Formula & Method & Remark & log10(k$_d$/s⁻¹) for desorption at 200 °C & log10(k$_d$/s⁻¹) for desorption at 300 °C & log10(k$_d$/s⁻¹) for desorption at 400 °C \\
\hline
Al(N(CH$_3$)$_2$)F$_2$ bound to the Al termination of γ-TiAl(110) & detailed balance with unit sticking on optB88-vdW//rev-vdW-DF2 & the same calculation in rev-vdW-DF2 missed its lab check on binding energies & -8.2 & -3.7 & -0.5 \\
Ni/Si-terminated NiSi(111) with adsorbed SiH$_3$N(CH$_3$)$_2$ & detailed balance with unit sticking on optB88-vdW//rev-vdW-DF2 & the same calculation in rev-vdW-DF2 missed its lab check on binding energies; some starts fell apart, so it may be short-lived & 6.0 & 8.0 & 9.5 \\
SiH2Cl2 adsorbed on Si-terminated PtSi(011) (axes b < a < c) & detailed balance with unit sticking on rev-vdW-DF2 & this method missed its lab check on binding energies & 12.4 & 12.9 & 13.2 \\
SiH4 adsorbed on Ni-terminated δ-Ni2Si(100) (axes b < a < c) & detailed balance with unit sticking on optB88-vdW//rev-vdW-DF2 & the same calculation in rev-vdW-DF2 missed its lab check on binding energies & -0.4 & 2.4 & 4.3 \\
RhCl3 on the Al/Rh-terminated (110) surface of RhAl & detailed balance with unit sticking on optB88-vdW//rev-vdW-DF2 & the same calculation in rev-vdW-DF2 missed its lab check on binding energies; some starts fell apart, so it may be short-lived & -30.3 & -21.9 & -16.1 \\
SiH$_3$N(C(CH$_3$)(NCH(CH$_3$)$_2$))(CH(CH$_3$)$_2$) on Si-terminated CoSi$_2$(111) & detailed balance with unit sticking on r2SCAN+rVV10//rev-vdW-DF2 & the same calculation in rev-vdW-DF2 missed its lab check on binding energies & 8.0 & 9.9 & 11.2 \\
HBr adsorbed on the (10$\bar{1}$2) facet of NbSi$_2$ with Si as the terminating layer & detailed balance with unit sticking on r2SCAN+rVV10//rev-vdW-DF2 & the same calculation in rev-vdW-DF2 missed its lab check on binding energies & 11.8 & 12.2 & 12.4 \\
C2H2 adsorbed on Mo(110) & detailed balance with unit sticking on r2SCAN+rVV10//rev-vdW-DF2 & the same calculation in rev-vdW-DF2 missed its lab check on binding energies & -30.1 & -21.9 & -16.1 \\
Si-terminated hexagonal MoSi$_2$(10$\bar{1}$1) with adsorbed Mo(PF$_3$)$_6$ & detailed balance with unit sticking on optB88-vdW//rev-vdW-DF2 & the same calculation in rev-vdW-DF2 missed its lab check on binding energies & 11.4 & 12.5 & 13.3 \\
Co/Si-terminated CoSi(100) with adsorbed Co(CO)$_3$(NO) & detailed balance with unit sticking on rev-vdW-DF2 & this method missed its lab check on binding energies; a pose with a barely broken bond is lower; some starts fell apart, so it may be short-lived & -1.0 & 2.5 & 4.9 \\
SiI3CH3 adsorbed on Si-terminated HfSi(210) (axes b < c < a) & detailed balance with unit sticking on rev-vdW-DF2 & this method missed its lab check on binding energies; an adsorbate has partly split; some starts fell apart, so it may be short-lived & -7.8 & -3.5 & -0.5 \\
HCOOH adsorbed on Ru(10-11) & detailed balance with unit sticking on rev-vdW-DF2 & this method missed its lab check on binding energies & 6.8 & 8.7 & 10.1 \\
N$_2$H$_4$/Ir(211) & detailed balance with unit sticking on optB88-vdW//rev-vdW-DF2 & the same calculation in rev-vdW-DF2 missed its lab check on binding energies & -3.5 & 0.1 & 2.5 \\
cyclo[CH(SiCl3)CHCHCHCH] adsorbed on Si-terminated MnP-type RhSi(011) (axes b < a < c) & detailed balance with unit sticking on rev-vdW-DF2 & this method missed its lab check on binding energies & 1.5 & 4.6 & 6.7 \\
Al/Sc-terminated Al$_3$Sc(111) with adsorbed AlBr$_2$I & detailed balance with unit sticking on r2SCAN+rVV10//rev-vdW-DF2 & the same calculation in rev-vdW-DF2 missed its lab check on binding energies; some starts fell apart, so it may be short-lived & -6.9 & -2.8 & 0.1 \\
surface-bound Al(CH$_3$CH(CH$_2$)CH$_3$)3 on RuAl(100) with aluminum termination & detailed balance with unit sticking on r2SCAN+rVV10//rev-vdW-DF2 & the same calculation in rev-vdW-DF2 missed its lab check on binding energies & 2.2 & 5.2 & 7.3 \\
NH3 adsorbed on Si/Ti-terminated Ti5Si3(0001) & detailed balance with unit sticking on rev-vdW-DF2 & this method missed its lab check on binding energies; the program warned about an electronic state & 3.1 & 5.2 & 6.7 \\
CH$_3$F adsorbed on the (110) facet of Mo$_3$Si with Si as the terminating layer & detailed balance with unit sticking on optB88-vdW//rev-vdW-DF2 & the same calculation in rev-vdW-DF2 missed its lab check on binding energies & 11.7 & 12.1 & 12.4 \\
SiCl4 adsorbed on Si/Ti-terminated C54-TiSi2(131) (axes a < b < c) & detailed balance with unit sticking on r2SCAN+rVV10//rev-vdW-DF2 & the same calculation in rev-vdW-DF2 missed its lab check on binding energies & 7.6 & 9.0 & 9.9 \\
adsorbed SiH$_3$OC(CH$_3$)(CHC(CH$_3$)(O)) on Rh(211) & detailed balance with unit sticking on r2SCAN+rVV10//rev-vdW-DF2 & the same calculation in rev-vdW-DF2 missed its lab check on binding energies; a lower, chelated state may have been missed; the slab's lower magnetic state isn't used & -11.1 & -5.9 & -2.3 \\
HN(CH$_3$)$_2$ adsorbed on Si-terminated IrSi(011) (axes b < a < c) & detailed balance with unit sticking on rev-vdW-DF2 & this method missed its lab check on binding energies & 0.0 & 2.9 & 4.9 \\
SiCl3OCH(CH2N(CH3)2)(CH3) adsorbed on Si-terminated NiSi2(111) & detailed balance with unit sticking on rev-vdW-DF2 & this method missed its lab check on binding energies & 7.7 & 9.5 & 10.9 \\
NO on N-terminated ε-TaN(10$\bar{1}$1) & detailed balance with unit sticking on RPBE//rev-vdW-DF2 & the same calculation in rev-vdW-DF2 missed its lab check on binding energies & -20.6 & -14.0 & -9.4 \\
CH$_3$CH$_2$CH$_2$CH$_3$/Co(0001) & detailed balance with unit sticking on rev-vdW-DF2 & this method missed its lab check on binding energies & 11.1 & 11.8 & 12.3 \\